compound & symmetry & theory & remark & net spin moment [μB per atom] \\
\hline
GaRuO3 & P21/c & r2SCAN & - & 0.00 \\
CaV4CoInSi & Pmma & r2SCAN & the magnetic order is undecided & 0.04 \\
Ba2La2NiAs4 & P2/m & r2SCAN & - & 0.00 \\
CuNi4Se5 & Pnma & r2SCAN+rVV10 & - & 0.00 \\